At the r2SCAN+SOC level, Hf replacing Ta (next to 4 Ta and 4 W) in intermetallic Ta4W3 in R-3m (1 in 16) shows an electronic density of states near the Fermi level (within about 0.4 eV) of 0.845 states/eV per atom.

At the HSE06 hybrid DFT level, Cd replacing Sb in Ca4InSb (calcium indium antimonide) in P4/mmm (1 in 4) shows an electronic density of states near the Fermi level (within about 0.4 eV) of 0.397 states/eV per atom.

According to GGA-PBEsol, Cd substituting for Al in Nb2Cr3Al in R-3m (1 in 4) has an electronic density of states near the Fermi level (within about 0.4 eV) of 0.689 states/eV per atom.

According to rev-vdW-DF2, Hf replacing Ti (site 2 of 3) in intermetallic MgTi5Ni6 in C2/m (1 in 10) has an electronic density of states near the Fermi level (within about 0.4 eV) of 0.999 states/eV per atom.

According to DFT-LDA, a neutral Pt vacancy (site 2 of 2) in ordered TiPtS0.5Se3.5 in P3m1 (36-atom cell) (remark: doubtful: the average over energy may be far from the value at the Fermi level itself, and can even change the other way) has an electronic density of states near the Fermi level (within about 0.4 eV) of 0.437 states/eV per atom.

At the r2SCAN meta-GGA level, intermetallic BaAu2Sn in R-3m shows an electronic density of states near the Fermi level (within about 0.4 eV) of 0.428 states/eV per atom.

At the DFT-LDA level, ZrP (zirconium phosphide) in R3m shows an electronic density of states near the Fermi level (within about 0.4 eV) of 0.286 states/eV per atom.

At the r2SCAN meta-GGA level, Zr4Pd2Bi5Sb in Fmm2 shows an electronic density of states near the Fermi level (within about 0.4 eV) of 0.538 states/eV per atom and an excess enthalpy over a mechanical mixture of P-4m2 Zr2PdSb3 and P-4m2 Zr2PdBi3 of 10.15 meV per atom.

At the GGA-PBEsol level, Cd substituting for Zr in β-ZrSi in Cmcm (8.33% Cd) shows an electronic density of states near the Fermi level (within about 0.4 eV) of 0.389 states/eV per atom.

At the BEEF-vdW level, a neutral Zr vacancy in intermetallic ZrTa3Nb4 in P4/mmm (32-atom cell) shows an electronic density of states near the Fermi level (within about 0.4 eV) of 1.300 states/eV per atom.

According to GGA-PBEsol, a neutral Au-on-Ca antisite in CaPdAu in C2/m (36-atom cell) has an electronic density of states near the Fermi level (within about 0.4 eV) of 0.360 states/eV per atom.

According to AM05, Co substituting for Ge in L12 Ni3Ge in Pm-3m (1 in 8) has an electronic density of states near the Fermi level (within about 0.4 eV) of 0.872 states/eV per atom, a spin polarization near E_F of -26.45 %, a total spin moment per cell of 5.616 μ_B and a largest on-site spin moment of 1.995 μ_B.

According to r2SCAN meta-GGA, intermetallic Mg4Sc5Au in P4/mmm has an electronic density of states near the Fermi level (within about 0.4 eV) of 0.912 states/eV per atom.

According to GGA-PBEsol, Cu substituting for Ru (next to 3 Pt and 9 Ru) in Ru5Pt in P-62m (1 in 30) has an electronic density of states near the Fermi level (within about 0.4 eV) of 0.945 states/eV per atom.

According to GAM, N substituting for O (site 3 of 3) in BaRu2O8 in P-1 (1 in 24) has an electronic density of states near the Fermi level (within about 0.4 eV) of 0.470 states/eV per atom, a spin polarization near E_F of 60.41 %, a total spin moment per cell of 5 μ_B and a largest on-site spin moment of 0.546 μ_B.

At the EV93 level, a neutral S vacancy (site 6 of 6) in a sheet of TaSn3S6Se2 (36-atom cell) shows an electronic density of states near the Fermi level (within about 0.4 eV) of 0.245 states/eV per atom.

According to MVS, intermetallic Pt2Al3 in P-3m1 has an electronic density of states near the Fermi level (within about 0.4 eV) of 0.180 states/eV per atom.

According to optB88-vdW, Ge2SiC in Pm has an electronic density of states near the Fermi level (within about 0.4 eV) of 0.073 states/eV per atom.

According to r2SCAN meta-GGA, Cu replacing Ag in Heusler ScAg2In (1 in 16) has an electronic density of states near the Fermi level (within about 0.4 eV) of 0.370 states/eV per atom.

At the HISS level, FrAgF5 (francium silver fluoride) in C2/m (remark: doubtful: the k-points may have missed a band edge, or a crossing of bands) shows an electronic density of states near the Fermi level (within about 0.4 eV) of 0.039 states/eV per atom.

As measured, Cr3Se4 (C2/m) has an ordered moment of 3 μB (for Cr, 4.2 K, Cr II site). According to MS0, Cr3Se4 (chromium selenide) in P-1 has an electronic density of states near the Fermi level (within about 0.4 eV) of 0.339 states/eV per atom and a largest on-site spin moment of 3.236 μ_B.

According to r2SCAN meta-GGA, Li substituting for Ga in MnRh2Ga in P4/mmm (1 in 8) has an electronic density of states near the Fermi level (within about 0.4 eV) of 0.538 states/eV per atom, a spin polarization near E_F of 44.11 %, a total spin moment per cell of 34.9 μ_B and a largest on-site spin moment of 3.903 μ_B.

At the BEEF-vdW level, BaRuPtO6 (barium ruthenium platinum oxide) in P312 shows an electronic density of states near the Fermi level (within about 0.4 eV) of 0.392 states/eV per atom, a spin polarization near E_F of 55.23 % and a largest on-site spin moment of 1.321 μ_B.

At the r2SCAN+SOC level, a neutral Mg-on-Sn antisite defect in intermetallic MgZr2Sn in I4/mmm (36-atom cell) shows an electronic density of states near the Fermi level (within about 0.4 eV) of 0.696 states/eV per atom.

At the rVV10 level, Hf replacing Zr in ZrTiN (zirconium titanium nitride) in Pmmn (25% Hf) shows an electronic density of states near the Fermi level (within about 0.4 eV) of 0.700 states/eV per atom.

According to HSEsol, As replacing Si in CeMo2CSi2 in P4/mmm (1 in 8) has an electronic density of states near the Fermi level (within about 0.4 eV) of 0.575 states/eV per atom.

According to rVV10, Br replacing S (site 2 of 3) in PtTa2S6 (platinum tantalum sulfide) in C2/m (1 in 18) has an electronic density of states near the Fermi level (within about 0.4 eV) of 0.155 states/eV per atom.

At the GGA-PBEsol level, Sn replacing Bi (site 2 of 2) in MgFeBi2O6 (magnesium iron bismuth oxide) in R3 (1 in 8) shows an electronic density of states near the Fermi level (within about 0.4 eV) of 0.283 states/eV per atom, a spin polarization near E_F of -89.10 %, a total spin moment per cell of 11 μ_B and a largest on-site spin moment of 3.785 μ_B.

At the r2SCAN meta-GGA level, In replacing Ge (next to 2 Ir and 2 Ni) in La2Ni3IrGe4 (lanthanum nickel iridium germanide) in Cmm2 (1 in 12) shows an electronic density of states near the Fermi level (within about 0.4 eV) of 0.651 states/eV per atom.

At the GGA-PBEsol level, a neutral Sc-on-Al antisite defect in intermetallic ScFe2Al4 in I4/mmm (28-atom cell) shows an electronic density of states near the Fermi level (within about 0.4 eV) of 0.621 states/eV per atom, a spin polarization near E_F of -4.82 %, a total spin moment per cell of 11.22 μ_B and a largest on-site spin moment of 1.575 μ_B.

At the r2SCAN+rVV10 level, a neutral Te vacancy (site 2 of 6) in TiMoSeTe3 in P3m1 (36-atom cell) (remark: doubtful: the cell, or its vacuum, may be too small for this result) shows an electronic density of states near the Fermi level (within about 0.4 eV) of 0.289 states/eV per atom.

According to r2SCAN meta-GGA, Zr replacing Al in NiAs-type AlAs in P6_3/mmc (1 in 18) (remark: doubtful) has an electronic density of states near the Fermi level (within about 0.4 eV) of 0.122 states/eV per atom.